Computed values

Formula & Symmetry & System & Functional & Result \\
\hline
rhombohedral GaBAsSb & R3m & at 1 GPa & PET-OMat-S (machine-learned potential) & V/N 20.2 Å³ per atom \\
tetragonal TiSiO$_{4}$ & I4$_{1}$md & - & MACE-MPA-0 (machine-learned potential) & lowest optical-branch frequency at the BZ center (negative for an imaginary mode) 152.9 cm⁻¹ \\
NaBa2LaTi4O12 & P4/mmm & - & r2SCAN & calculated bandgap energy 2.16 eV \\
trigonal titanium tin tantalum sulfide (TiSnTaS$_{6}$) & P3m1 & - & PBE+D3(BJ) & calculated bandgap energy 0.00 eV \\